Computed values

r2SCAN+rVV10//rev-vdW-DF2 predicts that MoF5(g) + 5/2 CH3CH2OH(g) → Mo(s) + 5/2 CH3CHO(g) + 5 HF(g) (remark: this method missed its lab check, putting depositions too far uphill) has an electronic reaction energy of 3.42 eV, a reaction free energy with each gas at 1 bar (200 °C) of 0.52 eV, a reaction free energy with each gas at 1 bar (300 °C) of -0.02 eV and a reaction free energy with each gas at 1 bar (400 °C) of -0.55 eV. harmonic transition-state theory on optB88-vdW//rev-vdW-DF2 predicts that the reaction Ru(Me-amd)2* → Ru(Me-amd)* + Me-amd* on Ru(10-11) (Me-amd: N,N'-dimethylacetamidinate) (remark: the same calculation in rev-vdW-DF2 missed its lab check on barriers; a much lower path may exist; DFT didn't follow the whole path) has a log10 of the forward rate constant in s⁻¹ (200 °C) of -1.7, a log10 of the forward rate constant in s⁻¹ (300 °C) of 1.2, a log10 of the forward rate constant in s⁻¹ (400 °C) of 3.3 and a log10 of the backward rate constant in s⁻¹ (300 °C, per site at unit coverages) of 0.1. RPBE on rescaled rev-vdW-DF2 geometries gives the Pd_Sc defect 0.2 Å beneath the Al/Sc-terminated (111) surface of Al3Sc (remark: the same calculation in rev-vdW-DF2 missed its lab check on pure metals) a substitution energy (Pd taken from solid Pd, Sc returned to solid Sc) of 0.44 eV and a segregation energy (from the like site 4.9 Å deep, negative if this site is favored) of -0.62 eV. PBEsol ΔSCF on r2SCAN+rVV10 geometries predicts that a Cl atom (bonded to Al; one of 3 alike) of intact adsorbed AlCl3 on Cl-terminated Si(100)-(2×1) (one Cl per dimer atom) (surface coverage 0.85 nm⁻²) (remark: not checked against measurements) has a core-level Cl 2p3/2 binding-energy shift (relative to Cl bonded to Al in gaseous AlCl3) of -2.30 eV. harmonic transition-state theory on optB88-vdW//rev-vdW-DF2 gives the reaction AlH(CH3)2* → AlH(CH3)* + CH3* on Al-terminated RuAl(100) (remark: the same calculation in rev-vdW-DF2 missed its lab check on barriers; the saddle has no imaginary mode on a rigid slab) a log10 of the forward rate constant in s⁻¹ (200 °C) of 5.6, a log10 of the forward rate constant in s⁻¹ (300 °C) of 6.8, a log10 of the forward rate constant in s⁻¹ (400 °C) of 7.6, a log10 of the backward rate constant in s⁻¹ (300 °C, per site at unit coverages) of 9.4 and a log10 of the reaction probability per collision from the gas (300 °C) of 0.0. r2SCAN gives Ag diffusion by exchange with a vacancy in CoSi2 (Fm-3m) (on the Si sublattice, in a pair with one Si vacancy) (remark: a structure wasn't relaxed in its final electronic state) a Bader charge of Ag (at the transition state) of -0.15 e, a magnetic moment of Ag (at the transition state) of 0.0 μB, a relaxation volume (at the transition state) of -3.2 Å³, a shortest Ag-Co distance (at the transition state) of 2.52 Å and a shortest Ag-Si distance (at the transition state) of 2.55 Å. r2SCAN+rVV10 predicts that the etch step (*O)3Si(OH) + HF(g) → (*O)2SiF(OH) + *OH (HF breaking the Si-O back bond, with a neighbouring group of the surface as the proton's relay) on amorphous SiO2 surface with 4.1 OH nm⁻² (at one SiO₄ unit with initial-state Si–O distances of 1.59, 1.61, 1.64 and 1.65 Å, lateral cell area 1.45 nm²) (remark: one patch of a glass that a learned potential made; one site of one small amorphous model; the surface is metastable, as it has a lower form) has a zero-point correction to the activation barrier (from the adsorbed state) of 0.01 eV, a zero-point correction to the transition-state energy (relative to the separated reactants) of 0.07 eV, a zero-point correction to the adsorption energy before reaction of 0.07 eV and a zero-point correction to the reaction energy (from the separated reactants to the product) of 0.06 eV. r2SCAN predicts that Au (Fm-3m) (sheared along [-1-12] on (111), cell otherwise free to relax) has a true shear stress (at 1.4% shear strain) of 0.18 GPa, a true shear stress (at 3.5% shear strain) of 0.51 GPa and a true shear stress (at 7% shear strain) of 1.15 GPa. HSE06 predicts that Pt_i in InAs (remark: a lower state may be missing; a further charge may be stable; this method missed its lab check) has a highest stable charge of 1 e and a lowest stable charge of 0.00 e. HSE06 on r2SCAN geometries predicts that an O atom (bonded to 1 In, 1 Ga and 2 Zn; 1.93 Å from the defect) at an O vacancy (charge +2; the missing O was bonded to 1 Ga and 3 Zn; nearest metals Zn at 1.8 Å, Ga at 2.0 Å, Zn at 2.8 Å, Zn at 2.8 Å and In at 3.5 Å) in a-InGaZnO4 at a low density of 5.24 g/cm³ (remark: such values missed their lab check; a learned potential made the glass; includes a lasting rearrangement of the glass) has a quadrupole coupling C_Q of ¹⁷O of 4.50 MHz. ωB97M-V//ωB97X-D3(BJ) gives gaseous NiOCl (name: chlorooxonickel) (remark: not checked against measurements; unsure, as CCSD(T) disagrees; spin-contaminated; lacks the spin-orbit correction) an adiabatic ionization energy (the cation is rearranged) of 10.41 eV. r2SCAN gives an added hydrogen atom in amorphous Cu50Zr50 (individual cell, minimum-energy site, local environment: Zr at 2.02, 2.05, 2.07, 2.08 Å) (remark: a learned potential made the glass) a vibrational frequency of H in the fixed host (lowest of three modes) of 1056 cm⁻¹, a vibrational frequency of H in the fixed host (middle of three modes) of 1233 cm⁻¹ and a vibrational frequency of H in the fixed host (highest of three modes) of 1265 cm⁻¹. PBEsol predicts that ZrO2:Ti (6.25 cat%) in the monoclinic P21/c phase (epitaxially strained to the (001) plane of the polar phase at +1% biaxial strain, in its own lowest-energy orientation, single Zr30Ti2O64 SQS) (remark: not checked against measurements) has a mean static permittivity (at fixed strain) of 22.8, a static permittivity normal to the film (at fixed strain, with its long axis along the film's normal and its twofold axis in the film's plane) of 18.3, a mean optical permittivity of 5.46, a lowest principal static permittivity (at fixed strain) of 17.9, a middle principal static permittivity (at fixed strain) of 24.8 and a highest principal static permittivity (at fixed strain) of 25.7. HSE06//r2SCAN+rVV10 gives the reaction 2 N(surface) + 3 H2O(g) → 3 O(surface) + 2 NH3(g) on rearranged form of bare β-Si3N4(0001), after replacing 2 N by 3 O at 5.3 places per nm² (1.50 nm² cell) (remark: not checked against measurements; a rebuilt layer, which a real surface needn't reach; its edge-sharing tetrahedra may be unusually reactive; the slab may be too thin) a mean reaction energy (from zero up to this coverage) of -4.99 eV and a mean reaction energy (from 4.0 per nm² up to this coverage) of -3.99 eV. PBE0-D3(BJ)//ωB97X-D3(BJ) gives the gas-phase dissociative electron attachment e⁻ + tBuSH → StBu⁻ + H (parent molecule: tert-butanethiol) (remark: not checked against measurements) a thermochemical threshold energy at 0 K of 1.68 eV. ωB97M-V//ωB97X-D3(BJ) predicts that the gas-phase dissociation MnO⁺ → Mn⁺ + O (remark: not checked against measurements; spin-contaminated) has a dissociation energy at 0 K of 2.57 eV. LDA gives Be-Zr co-doped wurtzite AlN with 12.5% Be and 12.5% Zr on the cation sites (zero stress, one Al36Be6Zr6N48 special quasirandom structure (SQS), single-domain) (remark: not checked against measurements; linear only in small strains) an elastic constant C11 of 336 GPa, an elastic constant C12 of 150 GPa, an elastic constant C13 of 131 GPa, an elastic constant C33 of 277 GPa and an elastic constant C44 of 104 GPa. scalar-relativistic Hartree-Fock gives an isolated pair of neutral Ar and Sr atoms (lowest electronic state found, relative to the separate atoms) (remark: not checked against measurements) an interaction energy (0.6 Å apart) of 747.7 eV, an interaction energy (0.7 Å apart) of 474.5 eV, an interaction energy (0.8 Å apart) of 316.9 eV, an interaction energy (0.9 Å apart) of 215.0 eV, an interaction energy (1 Å apart) of 145.5 eV and an interaction energy (1.1 Å apart) of 101.4 eV. optB88-vdW//r2SCAN+rVV10 predicts that an inhibitor layer of HCOOH (bound by HCOOH → CHO2* + ½ H2) on pristine W(110) (1.48 nm² supercell) (remark: r2SCAN+rVV10 missed its lab check on layers' densities and losses; its electronic state is in doubt; the full layer is bonded otherwise than a lone molecule) has a reaction energy per added molecule (from 6.7 to 7.4 per nm²) of -1.03 eV and a reaction energy per added molecule (from 7.4 to 8.1 per nm²) of -0.19 eV. HSE06 ΔSCF gives an In atom (bonded to 7 O at 2.16 to 2.44 Å; 2.4 Å into the amorphous InGa3Zn2O8 from the interface) in a stack of amorphous HfO2 on amorphous InGa3Zn2O8 (remark: atoms' shifts narrowly missed their lab check; one small model of the interface) a core-level In 3d binding-energy shift (relative to the mean line inside the amorphous InGa3Zn2O8) of 0.16 eV. r2SCAN+rVV10 predicts that the reaction Hf(OCH3)* + 3 F* → Hf vacancy + HfF3(OCH3)(g) at a top Hf atom (originally bonded to 6 F) on HfF4(100) (1.52 nm² cell) (remark: not checked against measurements) has a desorption energy of the etch product of 4.05 eV. r2SCAN+rVV10 with HSE06 band edges + a hydrogenic model with r2SCAN's band mass predicts that Cu_i in 2H-MoSe2 (growth conditions chosen to minimise the dopant's formation energy, Cu chemical potential 0 eV referenced to the element) (remark: a lower state may be missing; not checked against measurements) has a formation energy with Fermi level at valence band top (charge 0) of 1.80 eV. TASK predicts that an O vacancy near the interface of orthorhombic Hf0.5Zr0.5O2(100) on amorphous SiO2 (3.0 Å into the orthorhombic Hf0.5Zr0.5O2 from interface 1, at a site bonded to 2 Hf + 2 Zr) (remark: one site in one model; a nearby site is lower; a lower state of another sort isn't counted; the same calculation in HSE06 missed its lab check) has an effective correlation energy U (charge +1) of 0.20 eV. ωB97M-V//ωB97X-D3(BJ) predicts that gaseous HfCl4 (name: hafnium tetrachloride) (remark: not checked against measurements) has a vertical ionization energy of 11.99 eV, an adiabatic ionization energy of 11.42 eV, a vertical electron affinity of 0.56 eV, an adiabatic electron affinity of 1.18 eV and an anion vertical detachment energy of 2.34 eV. RPBE//rev-vdW-DF2 predicts that CNH2_ads on nickel (111) (remark: the same calculation in rev-vdW-DF2 missed its lab check) has a formation energy (against CH4(g), NH3(g) and H2(g)) of 1.65 eV. harmonic transition-state theory on rev-vdW-DF2 gives CCN* dissociation to C2* + N* at the (111) surface of iridium (remark: this method missed its lab check on barriers) a log10 of the forward rate constant in s⁻¹ (200 °C) of -12.8, a log10 of the forward rate constant in s⁻¹ (300 °C) of -8.5, a log10 of the forward rate constant in s⁻¹ (400 °C) of -5.4 and a log10 of the backward rate constant in s⁻¹ (300 °C, per site at unit coverages) of -2.8. r2SCAN on HSE06 geometries gives Si_C–Vac_C in 4H-SiC (4H polytype, charge -1, spin 1/2, on the quasi-cubic site of C and the quasi-cubic site of C, about C1 symmetry, nucleus: Si with 3 C at 1.90 to 1.97 Å, with the most spin) a net spin on the atom (in its Voronoi cell) of 0.255 electrons. HSE06 on r2SCAN geometries predicts that an O atom (bonded to 1 In, 1 Ga and 1 Zn; 3.11 Å from the defect) at an O vacancy (charge 0; the missing O was bonded to 2 In and 2 Zn; nearest metals Zn at 1.7 Å, In at 2.2 Å, In at 2.6 Å, Zn at 3.0 Å and Ga at 3.1 Å) in amorphous 1:1:2 indium-gallium-zinc oxide (remark: such values missed their lab check; a learned potential made the glass) has a quadrupole coupling C_Q of ¹⁷O of 4.00 MHz. DD-RSH-CAM predicts that Ni_i in ordered In0.125Al0.875N (Cm) (chemically ordered alloy) (remark: a lower state may be missing; this method missed its lab check) has a highest stable charge of 2 e and a lowest stable charge of 0.00 e. r2SCAN predicts that Ru at the Σ13 (510) symmetric tilt grain boundary about [001] in fcc Cu (preferred segregation site, areal solute density 1/0.98 nm⁻²) has a shortest Ru-Cu distance from the solute of 2.63 Å, a Bader charge of the Ru solute of -0.02 e, a Hirshfeld magnetic moment of the Ru solute of 1.38 μB and a Voronoi volume of the Ru solute of 14.8 Å³. RPBE on rescaled r2SCAN geometries predicts that the N–vacancy complex in Nb (Im-3m) (equilibrated vacancies, P_N2 = 1 bar, provided no compound phase forms) (remark: not checked against measurements) has a log10 of the solubility in N atoms per host atom (100 °C) of -7.2, a log10 of the solubility in N atoms per host atom (400 °C) of -5.4 and a log10 of the solubility in N atoms per host atom (800 °C) of -4.4. r2SCAN+rVV10 with HSE06 band edges predicts that Ni_In in ordered In0.75Al0.25As (P-43m) (chemically ordered alloy) (remark: such peaks were too low in GaN; this method missed its lab check on levels) has an emission peak if radiative (electron capture at charge 0) of 0.38 eV.